Relaxed structures from a DFT study of a free-standing (10-10) film of 13 cation layers cut from α (corundum, R-3c) Ga2O3; indexed on a 5.0 × 5.0 × 13.4 Å cell, bare

They can include metastable forms, forms that only their symmetry keeps from distorting, and reference structures, such as a clean host or a free molecule. Many lattices were held, and may come from another functional. Learned potentials proposed many of the starting structures, and made any amorphous part.

A film (52 Ga and 78 O atoms), relaxed in r2SCAN+rVV10:
130
Lattice="4.9907 0 0 0 13.4373 0 0 0 31.8" pbc="T T F"
O 3.987 3.27 6.987
O 1.013 9.988 6.988
O 1.428 5.687 7.078
O 3.572 12.405 7.077
O 0.658 0.951 7.362
O 4.342 7.671 7.362
Ga 2.322 0.287 7.549
Ga 2.556 4.207 7.459
Ga 2.679 7.006 7.549
Ga 2.444 10.926 7.459
Ga 4.874 2.507 8.441
Ga 0.126 9.225 8.442
Ga 0.158 6.386 8.635
Ga 4.843 13.104 8.635
O 3.416 5.533 8.661
O 1.585 12.251 8.662
O 3.424 1.11 8.765
O 1.599 3.313 8.794
O 1.576 7.829 8.765
O 3.401 10.032 8.795
O 0.716 1.083 10.018
O 4.285 7.802 10.018
O 3.96 3.322 10.107
O 1.041 10.04 10.107
Ga 2.404 1.945 10.181
Ga 2.547 4.747 10.225
O 0.83 5.565 10.234
Ga 2.597 8.664 10.182
Ga 2.454 11.465 10.225
O 4.171 12.284 10.234
O 1.734 3.344 11.467
Ga 4.984 4.131 11.546
O 3.267 10.062 11.468
Ga 0.018 10.849 11.547
Ga 4.966 0.285 11.567
O 3.531 5.571 11.612
Ga 0.035 7.005 11.568
O 1.47 12.289 11.612
O 3.219 1.095 11.722
O 1.782 7.813 11.723
O 0.791 5.577 12.871
O 4.209 12.295 12.871
O 0.966 1.1 13.027
Ga 2.501 2.504 13.04
Ga 2.522 6.41 13.03
O 4.035 7.818 13.028
Ga 2.5 9.223 13.042
Ga 2.478 13.129 13.03
O 4.24 3.335 13.142
O 0.761 10.054 13.143
O 3.245 1.101 14.341
O 1.755 7.82 14.342
Ga 0.026 4.761 14.443
Ga 4.974 11.48 14.443
Ga 4.987 1.924 14.464
O 1.522 3.344 14.461
Ga 0.014 8.643 14.466
O 3.479 10.063 14.462
O 3.276 5.579 14.592
O 1.724 12.299 14.592
O 4.247 3.341 15.763
O 0.753 10.059 15.764
Ga 2.485 0.273 15.907
Ga 2.514 4.168 15.892
O 1 5.58 15.9
Ga 2.515 6.991 15.908
Ga 2.485 10.887 15.892
O 4 12.3 15.9
O 0.753 1.102 16.035
O 4.247 7.821 16.036
O 3.277 5.582 17.208
O 1.724 12.301 17.207
O 3.479 1.099 17.338
Ga 0.014 2.518 17.334
O 1.522 7.817 17.339
Ga 4.987 9.237 17.335
Ga 0.026 6.4 17.357
Ga 4.974 13.119 17.356
O 1.756 3.341 17.458
O 3.245 10.06 17.458
O 0.762 1.109 18.657
O 4.241 7.827 18.658
Ga 2.501 1.938 18.759
O 4.036 3.344 18.772
Ga 2.523 4.751 18.769
Ga 2.501 8.656 18.759
O 0.967 10.063 18.772
Ga 2.479 11.47 18.769
O 0.793 5.586 18.929
O 4.21 12.304 18.929
O 1.783 3.35 20.077
O 3.22 10.069 20.077
Ga 0.036 4.159 20.232
O 3.532 5.592 20.187
Ga 4.966 10.877 20.232
O 1.471 12.311 20.186
Ga 0.02 0.313 20.253
O 3.269 1.101 20.332
Ga 4.986 7.032 20.254
O 1.736 7.82 20.333
Ga 2.6 2.5 21.618
O 0.832 5.601 21.566
Ga 2.55 6.417 21.574
Ga 2.406 9.219 21.619
O 4.173 12.319 21.565
Ga 2.455 13.135 21.573
O 1.043 1.124 21.692
O 3.962 7.843 21.693
O 4.287 3.363 21.782
O 0.718 10.082 21.782
O 3.404 1.135 23.006
O 1.579 3.338 23.034
O 1.602 7.853 23.007
O 3.427 10.056 23.035
O 3.419 5.635 23.138
O 1.587 12.354 23.138
Ga 0.162 4.784 23.167
Ga 4.846 11.501 23.165
Ga 0.13 1.941 23.357
Ga 4.877 8.66 23.358
Ga 2.682 4.162 24.249
Ga 2.447 0.242 24.341
Ga 2.56 6.961 24.341
Ga 2.325 10.881 24.25
O 4.346 3.498 24.438
O 0.661 10.216 24.438
O 1.432 5.48 24.722
O 3.575 12.2 24.722
O 1.015 1.18 24.812
O 3.992 7.898 24.813

A film (52 Ga and 78 O atoms), relaxed in r2SCAN+rVV10:
130
Lattice="4.9907 0 0 0 13.4373 0 0 0 32.3" pbc="T T F"
O 2.995 2.671 6.979
O 0.959 10.194 7.415
O 1.339 5.689 7.527
O 3.457 12.732 7.528
Ga 2.521 1.021 7.722
Ga 2.321 4.106 7.807
O 4.289 7.707 7.806
Ga 2.348 11.213 7.93
O 0.677 1.098 8.005
Ga 2.651 6.964 7.981
Ga 0.081 9.338 8.802
O 3.45 5.382 8.938
Ga 4.801 13.042 8.98
Ga 0.111 6.452 9.097
O 1.549 7.875 9.148
O 3.368 10.165 9.173
O 1.518 12.306 9.221
O 3.466 1.201 9.357
Ga 0.055 2.329 9.392
O 1.61 3.412 9.39
O 4.205 7.792 10.436
Ga 2.549 4.779 10.642
Ga 2.54 8.725 10.591
O 1.002 10.037 10.557
O 0.805 1.173 10.692
O 4.012 3.373 10.667
O 0.836 5.643 10.694
Ga 2.431 11.542 10.688
O 4.17 12.349 10.714
Ga 2.5 1.962 10.809
O 3.246 10.09 11.9
O 1.779 3.412 12.008
Ga 0.012 7.067 12.002
Ga 0.003 10.857 11.995
Ga 4.983 0.255 12.113
Ga 0.028 4.212 12.101
O 3.524 5.613 12.051
O 1.471 12.3 12.136
O 1.76 7.851 12.169
O 3.269 1.118 12.304
O 0.773 5.617 13.363
O 4.198 12.302 13.374
Ga 2.513 6.442 13.488
O 4.017 7.851 13.479
Ga 2.487 9.256 13.488
O 0.984 1.117 13.565
Ga 2.509 2.546 13.59
O 0.745 10.073 13.608
Ga 2.481 13.149 13.558
O 4.253 3.373 13.665
O 1.744 7.842 14.805
O 3.252 1.128 14.877
Ga 0 8.659 14.932
O 3.468 10.077 14.932
Ga 4.974 11.489 14.933
Ga 0.002 1.945 14.986
O 1.519 3.377 14.987
Ga 0.017 4.794 14.953
O 3.265 5.614 15.069
O 1.72 12.312 15.102
O 0.749 10.073 16.241
O 4.245 3.371 16.278
Ga 2.486 0.29 16.428
Ga 2.514 4.202 16.407
O 0.995 5.612 16.397
Ga 2.505 7.024 16.379
Ga 2.485 10.898 16.376
O 4.001 12.31 16.398
O 4.24 7.843 16.513
O 0.754 1.122 16.555
O 3.269 5.606 17.702
O 1.722 12.315 17.708
Ga 0.011 2.539 17.845
O 1.517 7.838 17.823
Ga 4.985 9.256 17.815
O 3.479 1.114 17.854
Ga 0.019 6.421 17.854
O 3.243 10.074 17.945
Ga 4.973 13.132 17.858
O 1.752 3.364 17.967
O 4.237 7.841 19.147
O 0.76 1.125 19.167
Ga 2.496 8.669 19.249
Ga 2.497 1.957 19.269
O 4.031 3.363 19.278
Ga 2.518 4.772 19.271
O 0.964 10.075 19.259
Ga 2.478 11.483 19.264
O 0.787 5.603 19.426
O 4.209 12.315 19.428
O 1.781 3.364 20.585
O 3.218 10.078 20.568
Ga 0.033 4.17 20.736
O 3.527 5.608 20.687
Ga 4.98 7.044 20.746
Ga 4.966 10.885 20.722
O 1.47 12.32 20.685
Ga 0.017 0.324 20.757
O 3.267 1.113 20.839
O 1.731 7.831 20.826
Ga 2.597 2.507 22.127
O 0.826 5.609 22.065
Ga 2.542 6.428 22.077
Ga 2.403 9.228 22.111
O 4.171 12.327 22.063
Ga 2.453 13.142 22.075
O 1.041 1.131 22.199
O 3.958 7.852 22.189
O 4.282 3.375 22.285
O 0.716 10.091 22.272
O 3.403 1.142 23.514
O 1.573 3.344 23.542
O 1.598 7.858 23.503
O 3.424 10.063 23.529
O 3.412 5.643 23.64
O 1.587 12.359 23.639
Ga 0.152 4.785 23.663
Ga 4.847 11.503 23.658
Ga 0.129 1.943 23.868
Ga 4.871 8.662 23.855
Ga 2.447 0.244 24.848
Ga 2.675 4.171 24.758
Ga 2.552 6.968 24.845
Ga 2.324 10.884 24.751
O 4.339 3.504 24.94
O 0.66 10.217 24.929
O 1.426 5.489 25.228
O 3.573 12.201 25.225
O 1.015 1.182 25.321
O 3.983 7.908 25.312

A film (52 Ga and 78 O atoms), relaxed in r2SCAN+rVV10:
130
Lattice="4.9907 0 0 0 13.4373 0 0 0 32.8" pbc="T T F"
O 2.995 2.671 6.99
O 0.959 10.196 7.411
O 1.336 5.687 7.531
O 3.456 12.736 7.532
Ga 2.518 1.021 7.733
Ga 2.319 4.105 7.815
O 4.286 7.706 7.808
Ga 2.347 11.215 7.929
O 0.673 1.102 8.015
Ga 2.648 6.963 7.982
Ga 0.081 9.341 8.797
O 3.447 5.381 8.943
Ga 4.798 13.044 8.986
Ga 0.108 6.452 9.099
O 1.545 7.876 9.146
O 3.368 10.165 9.169
O 1.516 12.307 9.222
O 3.462 1.201 9.368
Ga 0.052 2.33 9.403
O 1.608 3.413 9.399
O 4.2 7.789 10.437
Ga 2.544 4.779 10.646
Ga 2.538 8.726 10.587
O 1 10.038 10.553
O 0.803 1.173 10.703
O 4.009 3.372 10.676
O 0.832 5.643 10.697
Ga 2.427 11.545 10.689
O 4.167 12.349 10.717
Ga 2.497 1.963 10.821
O 3.243 10.09 11.895
O 1.775 3.41 12.02
Ga 0.008 7.065 12.002
Ga 4.99 10.858 11.99
Ga 4.981 0.257 12.123
Ga 0.024 4.21 12.11
O 3.519 5.608 12.055
O 1.469 12.303 12.139
O 1.756 7.849 12.165
O 3.267 1.12 12.316
O 0.767 5.612 13.369
O 4.195 12.304 13.376
Ga 2.507 6.437 13.487
O 4.012 7.847 13.475
Ga 2.482 9.253 13.479
O 0.98 1.118 13.579
Ga 2.504 2.546 13.605
O 0.742 10.071 13.599
Ga 2.478 13.15 13.564
O 4.249 3.372 13.679
O 1.739 7.837 14.796
O 3.248 1.13 14.891
Ga 4.987 8.657 14.921
O 3.466 10.077 14.919
Ga 4.971 11.491 14.934
Ga 4.99 1.944 15.006
O 1.513 3.371 15.006
Ga 0.008 4.787 14.961
O 3.256 5.606 15.076
O 1.716 12.314 15.103
O 0.749 10.071 16.224
O 4.237 3.367 16.303
Ga 2.484 0.297 16.443
Ga 2.503 4.188 16.439
O 0.99 5.599 16.401
Ga 2.503 7.01 16.363
Ga 2.484 10.901 16.359
O 3.999 12.318 16.401
O 4.237 7.831 16.499
O 0.749 1.126 16.578
O 3.256 5.591 17.727
O 1.717 12.321 17.699
Ga 0.008 6.41 17.841
O 1.514 7.826 17.796
Ga 0 9.254 17.797
O 3.466 1.121 17.883
Ga 4.988 2.54 17.881
O 3.249 10.067 17.911
Ga 4.971 13.144 17.869
O 1.74 3.361 18.006
O 4.249 7.826 19.123
O 0.742 1.127 19.203
Ga 2.504 8.652 19.197
O 0.98 10.08 19.223
Ga 2.478 11.485 19.238
Ga 2.483 1.945 19.323
O 4.012 3.351 19.327
Ga 2.508 4.761 19.315
O 0.767 5.586 19.433
O 4.196 12.331 19.426
O 3.268 10.078 20.486
O 1.757 3.349 20.637
O 3.52 5.589 20.747
Ga 0.025 6.988 20.692
Ga 4.982 10.941 20.679
O 1.469 12.332 20.663
Ga 0 0.34 20.812
Ga 0.009 4.133 20.8
O 1.775 7.788 20.782
O 3.244 1.108 20.907
Ga 2.498 9.235 21.981
O 0.833 5.555 22.105
O 4.009 7.826 22.126
O 0.803 10.025 22.1
O 4.168 12.287 22.085
Ga 2.428 13.09 22.113
O 1.001 1.16 22.25
Ga 2.539 2.472 22.215
Ga 2.545 6.419 22.156
O 4.201 3.409 22.365
O 1.609 7.785 23.403
Ga 0.053 8.868 23.399
O 3.464 9.998 23.434
O 3.37 1.033 23.634
O 1.517 12.328 23.581
O 1.546 3.322 23.656
Ga 0.109 4.745 23.703
Ga 4.8 11.591 23.816
O 3.448 5.816 23.859
Ga 0.082 1.857 24.006
Ga 2.649 4.235 24.82
O 0.675 10.096 24.787
Ga 2.349 13.42 24.873
O 4.287 3.492 24.994
Ga 2.321 7.093 24.987
Ga 2.52 10.176 25.069
O 1.337 5.511 25.271
O 3.457 11.9 25.27
O 0.962 1.002 25.392
O 3 8.527 25.81

A film (52 Ga and 78 O atoms), relaxed in r2SCAN+rVV10:
130
Lattice="4.9907 0 0 0 13.4373 0 0 0 32.7" pbc="T T F"
O 2.861 2.613 7.023
O 2.302 9.445 7.236
Ga 2.615 1.027 7.907
O 3.569 12.7 7.865
Ga 2.755 4.116 8.014
O 1.999 5.898 7.994
Ga 2.639 7.803 8.033
Ga 2.687 11.004 8.129
O 0.799 1.125 8.305
O 4.438 7.518 8.403
O 4.513 4.377 8.617
Ga 0.412 5.999 9.08
O 1.456 11.928 9.288
Ga 4.936 13.139 9.279
O 3.578 1.326 9.533
Ga 0.111 2.633 9.48
O 1.637 7.966 9.62
O 3.519 10.159 9.629
O 1.868 3.518 9.665
Ga 4.988 8.953 9.722
O 0.839 1.219 10.87
Ga 2.458 11.519 10.905
Ga 2.57 1.928 11.008
O 0.837 5.672 10.97
O 4.155 7.869 11.012
O 1.006 10.022 11.049
O 4.181 12.423 10.992
O 4.027 3.397 11.067
Ga 2.45 4.666 11.148
Ga 2.5 8.703 11.137
Ga 0.031 0.324 12.333
O 3.236 10.145 12.325
O 1.72 3.366 12.364
O 3.492 5.595 12.434
Ga 0.011 6.991 12.402
Ga 4.987 10.925 12.408
O 1.496 12.342 12.368
Ga 4.968 4.154 12.505
O 3.283 1.131 12.582
O 1.728 7.825 12.637
O 0.762 5.582 13.719
O 4.241 12.32 13.704
Ga 2.501 13.127 13.838
O 0.989 1.111 13.865
Ga 2.492 2.499 13.912
Ga 2.507 6.451 13.895
O 4.014 7.833 13.889
Ga 2.495 9.276 13.905
O 0.754 10.091 14.004
O 4.22 3.349 14.051
O 3.256 1.104 15.191
O 1.745 7.838 15.214
Ga 0.003 1.919 15.317
O 1.511 3.356 15.328
Ga 0.008 4.77 15.337
Ga 0.005 8.657 15.317
O 3.483 10.083 15.324
Ga 4.989 11.5 15.294
O 3.259 5.595 15.448
O 1.742 12.315 15.423
O 4.239 3.353 16.636
O 0.756 10.076 16.622
Ga 2.491 0.281 16.75
Ga 2.506 4.177 16.758
O 0.992 5.594 16.767
Ga 2.509 7.012 16.772
Ga 2.49 10.9 16.75
O 4.008 12.311 16.752
O 0.757 1.111 16.891
O 4.244 7.836 16.898
O 3.269 5.595 18.068
O 1.728 12.311 18.057
O 3.478 1.106 18.193
Ga 0.008 2.526 18.196
Ga 0.018 6.416 18.225
O 1.518 7.829 18.205
Ga 4.989 9.253 18.189
Ga 4.976 13.128 18.213
O 1.749 3.35 18.321
O 3.246 10.072 18.318
O 0.759 1.115 19.515
O 4.238 7.837 19.522
Ga 2.499 1.943 19.617
O 4.029 3.351 19.633
Ga 2.518 4.759 19.631
Ga 2.5 8.667 19.623
O 0.967 10.074 19.63
Ga 2.478 11.48 19.624
O 0.787 5.593 19.791
O 4.21 12.312 19.785
O 1.778 3.355 20.938
O 3.218 10.076 20.938
O 3.527 5.599 21.049
O 1.47 12.319 21.044
Ga 0.017 0.319 21.112
Ga 0.031 4.164 21.092
Ga 4.981 7.039 21.117
Ga 4.965 10.883 21.089
O 3.266 1.107 21.191
O 1.731 7.827 21.196
O 0.826 5.606 22.427
Ga 2.544 6.422 22.437
O 4.171 12.324 22.424
Ga 2.453 13.14 22.434
Ga 2.595 2.504 22.478
Ga 2.402 9.224 22.48
O 1.04 1.128 22.553
O 4.281 3.369 22.641
O 3.957 7.848 22.557
O 0.715 10.09 22.64
O 3.4 1.138 23.866
O 1.573 3.342 23.895
O 1.596 7.858 23.87
O 3.424 10.061 23.896
Ga 0.154 4.785 24.025
O 3.413 5.639 24.002
Ga 4.844 11.503 24.022
O 1.585 12.358 23.998
Ga 0.125 1.943 24.219
Ga 4.871 8.662 24.223
Ga 2.675 4.165 25.113
Ga 2.322 10.885 25.113
Ga 2.444 0.245 25.203
Ga 2.552 6.964 25.206
O 4.339 3.5 25.298
O 0.658 10.22 25.297
O 1.425 5.483 25.585
O 3.571 12.203 25.585
O 1.013 1.184 25.673
O 3.983 7.903 25.677
